Calculated properties

Ti diffusion along the Σ19 (331)[1-10] symmetric tilt grain boundary in fcc Al | PBEsol (remark: the same calculation in r2SCAN missed its lab check) | segregation energy, E_seg, with respect to the most stable bulk site in Al (negative for attraction): -0.03 eV